First-principles data

According to r²SCAN+rVV10 shifted to the HSE06 gap, C26H10F2N4Se2 (P-1) has a direct absorption coefficient at 589 nm of 42 per μm.
According to r²SCAN+U, Li3Co2Fe2O8 (P-1) has a V/N of 9.1 A^3/atom.
According to DFT (r2SCAN), Ce1 H2 La1 S2 (P-6m2) has a basal-plane hole effective mass of 23 mₑ.
At the DFT (r2SCAN) level, Au1 Ga2 Hf1 (P4/mmm) shows a formation energy relative to the convex hull of 19 meV per atom.
At the DFT (r2SCAN) level, Yb3Si5 on 6H-SiC(000-1) shows an interfacial energy σ of 1.77 J/m^2.
According to DFT (r2SCAN), Cl1 Hg2 Na1 O2 (P6_222) has a Hg-site V_zz of -63.7 ×10²¹ V/m² and an EFG asymmetry parameter η at the Hg site of 0.09.
According to r²SCAN+rVV10 with HSE06 band edges, ML BiOBr on a ZrSiTe electrode (remark: this method failed a lab check: a barrier's change between two contacts, against spectra) has an electron Schottky barrier of -0.052 eV.
According to DFT (r2SCAN), the Mössbauer signal from 197Au nuclei in Ag3 Au2 Ba3 (Cmcm) has a Mössbauer quadrupole splitting of gold of 2.44 mm/s, an Au-site V_zz of 22.9 ×10²¹ V/m² and an EFG asymmetry parameter η at the Au site of 0.16.
At the r²SCAN + SOC level, Co1 Sc3 (Cmcm) shows a magnetic anisotropy constant K of 0.049 MJ/m³ and an E_MCA of 0.025 meV per magnetic atom.
At the DFT (r2SCAN) level, Sr3IrZn3 (C2/m) shows an Ir-site V_zz of -8.65 ×10²¹ V/m², an EFG asymmetry parameter η at the Ir site of 0.53, an abs(C_Q) for Ir of 171 MHz and a position of the highest-frequency peak in the iridium NQR spectrum of 89.2 MHz.
According to r²SCAN + SOC, Ag3 Mn1 S4 (I-42m) has a m_L(Mn) with spins along the c direction of -0.004 Bohr magnetons and a m_orb(Mn) for M ∥ a of -0.002 Bohr magnetons.
According to HSE06 + SOC, low-temperature monoclinic BaBiO3 (P2_1/c) has an intrinsic Seebeck coefficient at 300 K of -354 uV/K.
According to r²SCAN + SOC, Fe3 Ir1 Zr2 (R-3m) has a magnetic anisotropy constant K of -0.83 MJ/m³ and an E_MCA of -0.16 meV per magnetic atom.
According to hybrid DFT (HSE06), ordered MnBr0.5Cl2.5 (Amm2) has a calculated band gap of 0.67 eV.
At the r²SCAN+U+rVV10 level, K2Hg2NiBr8 (C2/m) shows a m_h* (∥ b) of 1.0 mₑ and an effective mass of holes at 2° to the bc-plane normal of 13 mₑ.
At the r²SCAN + SOC level, electrons in the conduction band of Ag1 La1 Sb2 (P4/nmm) (remark: The undoped crystal's own electrons and holes change the coefficient by 10 μV/K or more up to 10²¹ per cm³ at 300 K, up to 10²¹ at 600 K and up to 10²¹ at 900 K, and the second set's often at heavier doping and lower temperature too. Those values, of which some even have their sign reversed, hang on the overlap, and on giving electrons and holes the same relaxation time. r2SCAN can close a real gap) shows a S (900 K, doping 1e+18 cm⁻³) of -29 uV/K, a S (900 K, doping 1e+19 cm⁻³) of -29 uV/K, a S (900 K, doping 1e+20 cm⁻³) of -27 uV/K and a S (900 K, doping 1e+21 cm⁻³) of -10 uV/K.